Nb<sub>4</sub>InGaC<sub>2</sub> (P-6m2, #187), (0001) plane strained biaxially by -1.6%; DFT (r2SCAN); strain along the (0001) plane normal: 1.411 %
Ga<sub>3</sub>AlN<sub>3</sub>P (R3m, #160), (0001) plane strained biaxially by -1%; hybrid DFT (HSE06); strain along the (0001) plane normal: 0.472 %
HfCuIn (P-62m, #189), (0001) plane strained biaxially by +1.5%; DFT (r2SCAN); strain along the (0001) plane normal: -1.840 %
CsCoCl<sub>3</sub> (P6<sub>3</sub>/mmc, #194), (0001) plane strained biaxially by +2.25%; DFT (r2SCAN); strain along the (0001) plane normal: -0.950 %
InGaAl5P7 (R3m), +1% biaxial strain in the (0001) plane; hybrid DFT (HSE06); strain along the (0001) plane normal: -0.507 %
In5GaSb5As (P3m1), +1.5% biaxial strain in the (0001) plane; DFT (r2SCAN); strain along the (0001) plane normal: -0.955 %
Au<sub>4</sub>In<sub>3</sub>Sb<sub>3</sub> (P3m1, #156), (0001) plane strained biaxially by +2%; DFT (r2SCAN); strain along the (0001) plane normal: -2.051 %
In<sub>3</sub>Al<sub>3</sub>P<sub>2</sub>As<sub>4</sub> (P3m1, #156), (0001) plane strained biaxially by -0.75%; hybrid DFT (HSE06); strain along the (0001) plane normal: 0.397 %
TiWCSi (R3m, #160), (0001) plane strained biaxially by -1.2%; DFT (r2SCAN); strain along the (0001) plane normal: 1.409 %
In<sub>3</sub>Ga<sub>4</sub>Sb<sub>4</sub>As<sub>3</sub> (R3m, #160), (0001) plane strained biaxially by +1.2%; DFT (r2SCAN); strain along the (0001) plane normal: -0.587 %
Ba<sub>2</sub>BiSbO<sub>6</sub> (R-3, #148), (0001) plane strained biaxially by -1%; hybrid DFT (HSE06); strain along the (0001) plane normal: 1.016 %
Ga<sub>6</sub>AlAsSb<sub>6</sub> (R3m, #160), (0001) plane strained biaxially by +2%; DFT (r2SCAN); strain along the (0001) plane normal: -0.901 %
Al<sub>7</sub>PAs<sub>6</sub> (R3m, #160), (0001) plane strained biaxially by -1%; DFT (r2SCAN); strain along the (0001) plane normal: 0.518 %
GeSi<sub>12</sub>C (R3m, #160), (0001) plane strained biaxially by +1%; DFT (r2SCAN); strain along the (0001) plane normal: -0.391 %
In<sub>4</sub>Al<sub>3</sub>Sb<sub>7</sub> (R3m, #160), (0001) plane strained biaxially by -1.5%; hybrid DFT (HSE06); strain along the (0001) plane normal: 0.823 %
Mg2HfBiO6 (R3), -2.4% biaxial strain in the (0001) plane; DFT (r2SCAN); strain along the (0001) plane normal: 2.040 %
SrMg<sub>2</sub>Sb<sub>2</sub>O<sub>8</sub> (R-3, #148), (0001) plane strained biaxially by +2.25%; hybrid DFT (HSE06); strain along the (0001) plane normal: -2.904 %
MnS2 (P-3m1), +1.2% biaxial strain in the (0001) plane; rev-vdW-DF2; strain along the (0001) plane normal: -1.087 %
Ba6Re2N6O (R-3), +1.6% biaxial strain in the (0001) plane; DFT (PBEsol); strain along the (0001) plane normal: -1.229 %
HfTa<sub>2</sub>S<sub>2</sub>Se<sub>4</sub> (P3m1, #156), (0001) plane strained biaxially by +1.5%; r2SCAN+D3(BJ); strain along the (0001) plane normal: -0.341 %
Hf2Sn3Te10 (P-3m1), +2% biaxial strain in the (0001) plane; r2SCAN+D3(BJ); strain along the (0001) plane normal: -2.525 %
Ca<sub>3</sub>Au<sub>2</sub>Zn<sub>2</sub>Sb<sub>4</sub> (P-3m1, #164), (0001) plane strained biaxially by -2.4%; DFT (r2SCAN); strain along the (0001) plane normal: 1.968 %
6H hexagonal perovskite Ba<sub>3</sub>SrTa<sub>2</sub>O<sub>9</sub>, (0001) plane strained biaxially by +1.6%; hybrid DFT (HSE06); strain along the (0001) plane normal: -1.803 %
Zr<sub>4</sub>NbCN<sub>4</sub> (R3m, #160), (0001) plane strained biaxially by +1.2%; DFT (r2SCAN); strain along the (0001) plane normal: -0.844 %